r2SCAN+rVV10 run on a single Co adatom on Cu(111) with a quarter monolayer of C (remark: functionals disagree on its spin; the added element's arrangement is assumed) finished: shortest distance to an C atom at the transition state of the lowest-barrier hop = 1.75 angstrom, transition-state height above the clean surface's topmost atom, for the lowest-barrier hop = 0.85 angstrom, Bader charge at the transition state of the lowest-barrier hop = 0.53 e, absolute Hirshfeld spin moment of the adatom at the saddle point of the easiest hop = 1.92 μB
r2SCAN+rVV10 run on Pt single adatom on graphene, 3% biaxial stretch finished: shortest adatom–C bond length at the global-minimum site = 2.06 angstrom, vertical distance above the outermost atom of the clean surface, at the minimum-energy site = 2.09 angstrom, q_Bader at the most stable adsorption site = 0.05 e, abs(μ_spin) on the adatom (Hirshfeld, lowest site) = 0.00 μB